{"formula": "substitutional nitrogen impurity (N_O) in an amorphous oxide of In and Zn in the atomic ratio 1:1", "case": "O site with Zn–O = 1.95 Å and In–O = 2.05, 2.11 Å before defect formation", "xc": "HISS", "remark": "a learned potential made the glass; not checked against measurements, and a related check on crystals missed; a single hole may be bound too weakly; one site in one model", "effective correlation energy U [eV]": -0.32}
{"formula": "interstitial O in amorphous In-Ga-O with an In/Ga atomic ratio of 1/5", "case": "at a site where it rests at charge 0 as a peroxide ion, with O bonded to Ga at 1.88 Å, In at 2.13 Å, and O bonded to Ga at 1.86 Å", "xc": "HSE06 (relaxed in HSE06)", "remark": "a learned potential made the glass; not checked against measurements, and a related check on crystals missed; one site in one model; includes a lasting rearrangement of the glass", "effective correlation energy U [eV]": -0.79}
{"formula": "Se vacancy near the interface of h-BN on monolayer WSe2", "case": "1.6 Å inside the 1L-WSe2 from interface 2, site with 3 bonds to W", "xc": "r²SCAN+rVV10", "remark": "one site in one model; includes a wider rearrangement of the stack; not converged with the cell's size; the same calculation in HSE06 missed its lab check", "effective correlation energy U (charge -1) [eV]": 0.68}
{"formula": "an interstitial O2 molecule in amorphous In-Ga-Zn oxide (In:Ga:Zn = 3:2:1)", "case": "mean over sites beside voids", "xc": "HSE06 (relaxed in HSE06)", "remark": "a learned potential made the glass; not checked against measurements, and a related check on crystals missed", "effective correlation energy U [eV]": 0.27}
{"formula": "near-interface V_N in a SiO2/Si3N4 stack", "case": "1.8 Å from interface 1 in a-Si3N4, coordinated by 3 Si", "xc": "HSE", "remark": "one site in one model; the defect moves or rebonds away from this site; this method missed its lab check", "effective correlation energy U (charge 0) [eV]": -0.13}
{"formula": "hole-induced peroxide defect (self-trapped holes, net charge +2) in amorphous In-Ga-Zn oxide of atomic ratio In:Ga:Zn = 10:1:1", "case": "within a few Å of a VBM O site, initial bonds: O–In 2.04 Å, O–In 2.06 Å, O–In 2.11 Å", "xc": "DD-PBE0", "remark": "a learned potential made the glass; not checked against measurements, and a related check on crystals missed; a single hole may be bound too weakly; one site in one model", "effective correlation energy U [eV]": -0.92}
{"formula": "extra H atom at an interstitial site near the amorphous ZrO2/amorphous Al2O3 interface", "case": "1.7 Å from interface 1 in a-Al2O3, bonded to 1 O for q = +1 and to 1 Al for q = -1", "xc": "HSE", "remark": "one site in one model; the H stays a proton, with its electrons on the stack's own atoms; this method missed its lab check", "effective correlation energy U (charge 0) [eV]": -1.56}
{"formula": "interstitial O in amorphous InGaZnO4 of low density (5.24 g/cm³)", "case": "at a site where it rests at charge 0 as a peroxide ion, with O bonded to In at 2.18 Å, In at 2.21 Å, and O bonded to Ga at 1.96 Å, In at 2.22 Å", "xc": "HSE", "remark": "a learned potential made the glass; not checked against measurements, and a related check on crystals missed; a single hole may be bound too weakly; one site in one model; a lower form of another sort isn't counted", "effective correlation energy U [eV]": -1.00}
{"formula": "hole-induced peroxide defect (self-trapped holes, net charge +2) in amorphous In-Ga-Zn oxide of atomic ratio In:Ga:Zn = 1:2:1", "case": "within a few Å of a VBM O site, initial bonds: O–Zn 1.89 Å, O–Zn 1.92 Å, O–Zn 1.94 Å", "xc": "r²SCAN", "remark": "a learned potential made the glass; not checked against measurements, and a related check on crystals missed; a single hole may be bound too weakly; one site in one model; includes a lasting rearrangement of the glass; the holes would rather be in the valence band", "effective correlation energy U [eV]": -0.01}
{"formula": "H interstitial close to the Si(110)/SiO2 interface", "case": "5.2 Å from interface 2 in a-SiO2, bonded to 1 O for q = +1 and to 1 Si for q = -1", "xc": "TASK", "remark": "one site in one model; a lower state of another sort isn't counted; the same calculation in HSE06 missed its lab check", "effective correlation energy U (charge 0) [eV]": -1.05}
{"formula": "hole-induced peroxide defect (self-trapped holes, net charge +2) in amorphous In-Ga-Zn oxide of atomic ratio In:Ga:Zn = 3:1:2", "case": "on atoms within a few Å of an O site at the top of the valence band, originally bonded to Ga at 1.86 Å, Zn at 1.98 Å, Zn at 2.16 Å, In at 2.21 Å", "xc": "HSE06 (relaxed in HSE06)", "remark": "a learned potential made the glass; not checked against measurements, and a related check on crystals missed; one site in one model", "effective correlation energy U [eV]": -0.37}
{"formula": "substitutional nitrogen impurity (N_O) in an amorphous oxide of In and Zn in the atomic ratio 1:5", "case": "O site originally coordinated by three Zn at 2.02, 2.04 and 2.05 Å and one In at 2.30 Å", "xc": "r²SCAN", "remark": "a learned potential made the glass; not checked against measurements, and a related check on crystals missed; a single hole may be bound too weakly; one site in one model", "effective correlation energy U [eV]": -0.02}
{"formula": "N_O defect in a-In-Ga-Zn-O with a cation ratio of In:Ga:Zn = 2:1:1", "case": "4-fold O site, pre-defect In–O distances 2.10/2.17/2.19/2.38 Å", "xc": "HSE06 (relaxed in HSE06)", "remark": "a learned potential made the glass; not checked against measurements, and a related check on crystals missed; one site in one model; includes a lasting rearrangement of the glass", "effective correlation energy U [eV]": -0.13}
{"formula": "interstitial O in amorphous In-Ga-O with an In/Ga atomic ratio of 1/2", "case": "where the defect of charge 0 is a peroxide species, first O coordinated to Ga at 1.93 Å and In at 2.58 Å, second to In at 2.09 and 2.22 Å", "xc": "HSE06 (relaxed in HSE06)", "remark": "a learned potential made the glass; not checked against measurements, and a related check on crystals missed; one site in one model", "effective correlation energy U [eV]": -0.96}
{"formula": "V_As centre in the near-interface region of Al2O3 on cation-terminated In0.5Ga0.5As(001)", "case": "In0.5Ga0.5As side of interface 2 between the lower cation-terminated In0.5Ga0.5As(001) surface and Al2O3, depth 7.9 Å, site bonded to 2 Ga and 2 In", "xc": "HISS", "remark": "one site in one model; includes a wider rearrangement of the stack; the same calculation in HSE06 missed its lab check", "effective correlation energy U (charge -1) [eV]": 0.47}
{"formula": "H interstitial close to the Si(001)/HfO2 interface", "case": "0.6 Å into the Si from interface 1, the upper (001) face of Si against HfO2, bonded to 1 O at charge +1, bonded to 1 Hf + 1 Si at charge -1", "xc": "r²SCAN", "remark": "one site in one model; its depth differs with its charge; the same calculation in HSE06 missed its lab check", "effective correlation energy U (charge 0) [eV]": -1.58}
{"formula": "single N-for-O substitution in amorphous-phase In2O3", "case": "4-fold O site, pre-defect In–O distances 2.09/2.14/2.21/2.27 Å", "xc": "HISS", "remark": "a learned potential made the glass; not checked against measurements, and a related check on crystals missed; a single hole may be bound too weakly; one site in one model", "effective correlation energy U [eV]": -0.72}
{"formula": "a-In-Ga-Zn-O (In:Ga:Zn = 2:3:1) containing an O_i defect", "case": "site optimized at q = 0 to a peroxide unit, with Ga neighbors 1.93 and 1.96 Å from one O and 2.00 and 2.07 Å from the other", "xc": "HSE06 (relaxed in HSE06)", "remark": "a learned potential made the glass; not checked against measurements, and a related check on crystals missed; one site in one model; includes a lasting rearrangement of the glass", "effective correlation energy U [eV]": -1.11}
{"formula": "a-In-Ga-Zn-O (In:Ga:Zn = 4:2:3) containing an O_i defect", "case": "at a site where it rests at charge 0 as a peroxide ion, with O bonded to Ga at 1.89 Å, Zn at 2.09 Å, and O bonded to Ga at 2.05 Å, Zn at 2.25 Å, In at 2.40 Å", "xc": "HISS", "remark": "a learned potential made the glass; not checked against measurements, and a related check on crystals missed; a single hole may be bound too weakly; one site in one model", "effective correlation energy U [eV]": -1.70}
{"formula": "N_O defect in a-In-Ga-Zn-O with a cation ratio of In:Ga:Zn = 2:1:2", "case": "site: O, original bond lengths: O–Zn 2.03 and 2.08 Å, O–In 2.11 and 2.25 Å", "xc": "r²SCAN", "remark": "a learned potential made the glass; not checked against measurements, and a related check on crystals missed; a single hole may be bound too weakly; one site in one model; in a larger cell the conduction band may take its electrons", "effective correlation energy U [eV]": 0.07}
{"formula": "a Ge vacancy near the interface of SiO2 on Si0.75Ge0.25(001) strained to Si", "case": "6.3 Å into the Si0.75Ge0.25 from interface 1, at a site bonded to 1 Ge + 3 Si", "xc": "r²SCAN", "remark": "one site in one model; a nearby site is lower; a lower state of another sort isn't counted; not converged with the cell's size; the same calculation in HSE06 missed its lab check", "effective correlation energy U (charge -1) [eV]": 0.36, "effective correlation energy U (charge -2) [eV]": 0.48}
{"formula": "an O vacancy near the interface of amorphous HfO2 on amorphous InGaZn4O7", "case": "5.5 Å into the amorphous InGaZn4O7 from interface 1, at a site bonded to 1 In + 3 Zn", "xc": "HISS", "remark": "one site in one model; a nearby site is lower; a lower state of another sort isn't counted; not converged with the cell's size; a lower structure may be missing; the same calculation in HSE06 missed its lab check", "effective correlation energy U (charge +1) [eV]": -0.60}
{"formula": "amorphous Ga-Zn-O (Ga:Zn = 1:1) containing one interstitial O2 molecule", "case": "located by a void, where at net charge 0 it sits as triplet molecular O2, one end forming a 2.46 Å Zn–O bond and the other O free of metal bonds", "xc": "HSE", "remark": "a learned potential made the glass; not checked against measurements, and a related check on crystals missed; one site in one model", "effective correlation energy U [eV]": -0.29}
{"formula": "Si DB backed by three C atoms near the 4H-SiC(1-100)/SiO2 interface", "case": "d = 0.3 Å into 4H-SiC from interface 1", "xc": "HSE", "remark": "one site in one model; this method failed its lab check", "effective correlation energy U (charge 0) [eV]": 1.38}
{"formula": "interstitial H near the interface of amorphous HfO2 on amorphous In3GaZn2O8", "case": "0.6 Å into the amorphous HfO2 from interface 1, bonded to 1 O at charge +1, bonded to 2 Hf + 1 Zn at charge -1", "xc": "HSE", "remark": "one site in one model; this method missed its lab check", "effective correlation energy U (charge 0) [eV]": -3.48}
{"formula": "interstitial hydrogen close to the interface between Al2O3 and GaN(0001)", "case": "N-face (000-1) GaN against Al2O3, interface 2, 0.8 Å into the GaN, neighbours 1 N (charge +1) or 3 Al (charge -1)", "xc": "r²SCAN", "remark": "one site in one model; the H stays a proton, with its electrons on the stack's own atoms; its depth differs with its charge; the same calculation in HSE06 missed its lab check", "effective correlation energy U (charge 0) [eV]": -3.06}
{"formula": "silicon dangling bond backed by one germanium, one oxygen and one silicon atom near the interface of HfO2/SiO2 on Si0.75Ge0.25(001) strained to the silicon lattice", "case": "0.6 Å from interface 1 into the Si0.75Ge0.25, whose upper (001) face abuts SiO2", "xc": "HISS", "remark": "one site in one model; the same calculation in HSE06 failed its lab check on Si and SiC", "effective correlation energy U (charge 0) [eV]": 1.10}
{"formula": "a-In-Ga-Zn-O (In:Ga:Zn = 1:4:1) containing an O_i defect", "case": "at a site where it rests at charge 0 as a peroxide ion, with O bonded to In at 2.17 Å, In at 2.23 Å, and O bonded to Ga at 1.93 Å, Ga at 2.02 Å", "xc": "DD-PBE0", "remark": "a learned potential made the glass; not checked against measurements, and a related check on crystals missed; a single hole may be bound too weakly; one site in one model", "effective correlation energy U [eV]": -0.64}
{"formula": "interstitial O in amorphous Ga-Zn-O with an Ga/Zn atomic ratio of 5/1", "case": "at a site where it rests at charge 0 as a peroxide ion, with O bonded to Ga at 1.87 Å, and O bonded to Ga at 1.87 Å, Ga at 2.11 Å", "xc": "HSE06 (relaxed in HSE06)", "remark": "a learned potential made the glass; not checked against measurements, and a related check on crystals missed; one site in one model; includes a lasting rearrangement of the glass", "effective correlation energy U [eV]": -0.73}
{"formula": "extra O atom at an interstitial site near the amorphous HfO2/amorphous SiO2 interface", "case": "amorphous SiO2 side of interface 2, depth 0.7 Å, bound to 1 Hf and 1 Si in the 0 charge state, 2 Hf and 1 Si in the -2 state", "xc": "HSE", "remark": "one site in one model; the defect moves or rebonds away from this site; its depth differs with its charge; this method missed its lab check", "effective correlation energy U (charge -1) [eV]": -0.52}
{"formula": "interstitial O2 molecule in a-InGaZnO of composition In:Ga:Zn = 1:1:2", "case": "cavity-adjacent position occupied in the 0 charge state by spin-triplet O2, with a 2.46 Å Zn–O bond and the second O uncoordinated by metal", "xc": "HSE06 (relaxed in HSE06)", "remark": "a learned potential made the glass; not checked against measurements, and a related check on crystals missed; one site in one model", "effective correlation energy U [eV]": 0.06}
{"formula": "substitutional nitrogen impurity (N_O) in an amorphous oxide of Ga and Zn in the atomic ratio 1:2", "case": "original O-site coordination: 1 Ga + 3 Zn at 1.89, 1.96, 2.01 and 2.02 Å, respectively", "xc": "r²SCAN", "remark": "a learned potential made the glass; not checked against measurements, and a related check on crystals missed; a single hole may be bound too weakly; one site in one model", "effective correlation energy U [eV]": 0.12}